First-principles data

formula, symmetry, case, functional, remark, result
diamond cubic Si, Fd-3m, "Cl_{i}-V_{Si} pair, most stable configuration of each charge state", DD-r²SCAN, the spin is unsure, "relaxation volume of the defect with charge +1, electron chemical potential at the VBM 11.0 Å³; relaxation volume ΔV_rel of the +1 charge state, Fermi energy at the conduction band edge 8.2 Å³; minimum dE_f/dε over defect orientations for biaxial tensile strain in the (001) plane, q = +1, EF at the VBM -114 meV/%; maximum dE_f/dε over defect orientations for biaxial tensile strain in the (001) plane, q = +1, EF at the VBM -29 meV/%; strain sensitivity of the defect formation energy under [110] uniaxial tensile stress, signed minimum over orientations (q = +1, Fermi level at VBM) -53 meV/%; formation energy change per unit tensile strain under [110] uniaxial stress, highest value over orientations, q = +1, EF at the valence band maximum 12 meV/%"
CuAl, C2/m, "off-center F on Al's site, the 4i Al site whose nearest neighbor is Cu at 2.43 Å, cell with β = 125°", r2SCAN meta-GGA, -, point-defect relaxation volume from a 240-site supercell calculation 3.6 Å³; minimum interatomic distance between the defect atom and Al 1.75 Å; off-center displacement of the F defect atom 1.22 Å; Bader charge on the F point-defect atom -0.93 e
TiSi2, Fddd, "He trapped at a vacancy of Ti, He next to 10 Si and 4 Ti", r2SCAN meta-GGA, "rough, from a coarse k-mesh", V_rel 1.0 Å³
CuAu-type In0.5Ga0.5As, -, "Cl_{i}, atomically ordered alloy, minimum-energy site along the migration pathway", HSE06 hybrid DFT, a rival form or path lies close; not checked against measurements, "relaxation volume of the defect with charge +1, electron chemical potential at the VBM 26.6 Å³; relaxation volume ΔV_rel of the +1 charge state, Fermi energy at the conduction band edge 43.2 Å³"
ordered Hf0.5Zr0.5O2, Pc, "H_{i}-Si_{Hf} pair, ordered alloy, ground-state structure in each charge state", HSE06 hybrid DFT, not checked against measurements, "relaxation volume of the defect with charge +1, electron chemical potential at the VBM -1.1 Å³; relaxation volume ΔV_rel of the +1 charge state, Fermi energy at the conduction band edge 0.7 Å³; dΔE_f/dε for (001) in-plane biaxial strain (positive in tension), q = +1, εF = 0 at the VBM 3 meV/%; formation energy change per unit tensile strain under [100] uniaxial stress, q = +1, EF at the valence band maximum -113 meV/%"
4H-SiC, -, "La_{i}, at the lowest point of the migration energy curve", DFT (PBEsol), not checked against measurements, "relaxation volume of the defect with charge +3, electron chemical potential at the VBM 25.8 Å³; relaxation volume ΔV_rel of the +3 charge state, Fermi energy at the conduction band edge 26.3 Å³"
beta-Si3N4, P63/m, "V_{N}-C_{Si} pair, most stable configuration of each charge state", r2SCAN meta-GGA, not checked against measurements, "relaxation volume of the defect with charge +3, electron chemical potential at the VBM -1.8 Å³; relaxation volume ΔV_rel of the +3 charge state, Fermi energy at the conduction band edge 5.2 Å³; dΔE_f/dε for (001) in-plane biaxial strain (positive in tension), q = +3, εF = 0 at the VBM -185 meV/%; strain sensitivity of the defect formation energy under [100] uniaxial tensile stress, signed minimum over orientations (q = +3, Fermi level at VBM) -97 meV/%; formation energy change per unit tensile strain under [100] uniaxial stress, highest value over orientations, q = +3, EF at the valence band maximum 28 meV/%"
monoclinic ZrO2, P21/c, "interstitial H next to interstitial O, in its lowest form at each charge", r2SCAN meta-GGA, not checked against measurements, "relaxation volume of the defect with charge +1, electron chemical potential at the VBM 2.5 Å³; relaxation volume ΔV_rel of the +1 charge state, Fermi energy at the conduction band edge 2.7 Å³; dΔE_f/dε for (001) in-plane biaxial strain (positive in tension), q = +1, εF = 0 at the VBM -45 meV/%; formation energy change per unit tensile strain under [100] uniaxial stress, q = +1, EF at the valence band maximum 29 meV/%"
C, Fd-3m, "B_{i}, most stable configuration of each charge state", HSE06 hybrid DFT, -, "relaxation volume of the defect with charge +1, electron chemical potential at the VBM 10.8 Å³; relaxation volume ΔV_rel of the +1 charge state, Fermi energy at the conduction band edge 11.7 Å³; minimum dE_f/dε over defect orientations for biaxial tensile strain in the (001) plane, q = +1, EF at the VBM -676 meV/%; maximum dE_f/dε over defect orientations for biaxial tensile strain in the (001) plane, q = +1, EF at the VBM -326 meV/%; strain sensitivity of the defect formation energy under [110] uniaxial tensile stress, signed minimum over orientations (q = +1, Fermi level at VBM) -334 meV/%; formation energy change per unit tensile strain under [110] uniaxial stress, highest value over orientations, q = +1, EF at the valence band maximum -109 meV/%"
ZnGaInO4, P2/m, "V_{O}-Li_{Zn} pair, ordered cation arrangement, most stable geometry at each charge q", DD-r²SCAN, not checked against measurements, "relaxation volume of the defect with charge +1, electron chemical potential at the VBM -1.2 Å³; relaxation volume ΔV_rel of the +1 charge state, Fermi energy at the conduction band edge 2.5 Å³; dΔE_f/dε for (001) in-plane biaxial strain (positive in tension), q = +1, εF = 0 at the VBM -12 meV/%; formation energy change per unit tensile strain under [100] uniaxial stress, q = +1, EF at the valence band maximum -17 meV/%"
zinc-blende SiGe, F-43m, "Ag on Si's site, an ordered alloy, in its lowest form at each charge", HSE06 hybrid DFT, the spin is unsure; not checked against measurements, "relaxation volume of the defect with charge +1, electron chemical potential at the VBM 8.1 Å³; relaxation volume ΔV_rel of the +1 charge state, Fermi energy at the conduction band edge 5.2 Å³; dΔE_f/dε for (001) in-plane biaxial strain (positive in tension), q = +1, εF = 0 at the VBM -55 meV/%; strain sensitivity of the defect formation energy under [110] uniaxial tensile stress, signed minimum over orientations (q = +1, Fermi level at VBM) -54 meV/%; formation energy change per unit tensile strain under [110] uniaxial stress, highest value over orientations, q = +1, EF at the valence band maximum 1 meV/%"
bcc Fe, Im-3m, Co on Fe's site, DFT (PBEsol), the same calculation in RPBE missed its lab check, "V_rel 0.8 Å³; dE_f/dε for biaxial strain in the (110) plane, tension positive -14 meV/%; strain derivative of the defect formation energy under uniaxial tension along [100] -4 meV/%"
AlSc, Pm-3m, Al_{Sc}, r2SCAN meta-GGA, -, point-defect relaxation volume from a 108-site supercell calculation -5.4 Å³; Bader charge on the Al antisite -0.21 e
face-centered cubic Co, -, Zn_{Co}, RPBE, this method missed its lab check, "V_rel 2.4 Å³; dE_f/dε for biaxial strain in the (111) plane, tension positive -42 meV/%; strain derivative of the defect formation energy under uniaxial tension along [100] -8 meV/%"
Mo3Al8, C2/m, "V_{Mo}, Mo at 4i, cell angle β = 101°", r2SCAN meta-GGA, -, point-defect relaxation volume from a 220-site supercell calculation -1.0 Å³; minimum distance between the vacant lattice site and Al 2.36 Å
alpha-quartz SiO2, -, "N_{i}, most stable configuration of each charge state", HSE06 hybrid DFT, not checked against measurements, "relaxation volume of the defect with charge -1, electron chemical potential at the VBM -9.3 Å³; relaxation volume ΔV_rel of the -1 charge state, Fermi energy at the conduction band edge -26.1 Å³; dΔE_f/dε for (001) in-plane biaxial strain (positive in tension), q = -1, εF = 0 at the VBM 4 meV/%; strain sensitivity of the defect formation energy under [100] uniaxial tensile stress, signed minimum over orientations (q = -1, Fermi level at VBM) -59 meV/%; formation energy change per unit tensile strain under [100] uniaxial stress, highest value over orientations, q = -1, EF at the valence band maximum 37 meV/%"